DFT results

HCl adsorbed on Si-terminated MnP-type RhSi(011) (axes b < a < c) precovered with 8.8 Cl per nm², 1.58 nm² cell by rev-vdW-DF2 (remark: this method missed its lab check on clean surfaces) → adsorption energy (negative if bound) -0.22 eV
Al(CH3CH(CH2)CH3)3 adsorbed on Al-terminated θ-CuAl2(001) precovered with 7.1 Cl per nm², 1.83 nm² cell by r²SCAN+rVV10//rev-vdW-DF2 (remark: the same calculation in rev-vdW-DF2 missed its lab check on clean surfaces; the surface itself rearranges; it may split as it lands) → adsorption energy (negative if bound) -0.98 eV
O₂ adsorption on GaN(10-10) bearing Ga–OH and N–H terminations, one per top atom, coverage 1.01 per nm², intact by rev-vdW-DF2//r²SCAN+rVV10 (remark: not checked against measurements) → adsorption energy (negative if bound) -0.12 eV
Co(CO)₄ adsorbed on I-precovered (5.4 nm⁻²) Si-terminated CoSi₂(111), 1.12 nm² cell by rev-vdW-DF2 (remark: this method missed its lab check on clean surfaces) → adsorption energy (negative if bound) -1.29 eV, change in adsorption energy from the clean surface (positive if weaker) 0.60 eV